Simulation summary

- hexagonal SrScGeH [P-6m2]: DFT (PBE) min. optical phonon freq. at Γ (imag. as negative) 94.04 1/cm
- trigonal GeSi$_{2}$ [P-3m1], +2% (0001) biaxial strain, out-of-plane dimension fixed: r2SCAN meta-GGA min. optical phonon freq. at Γ (imag. as negative) 78.86 1/cm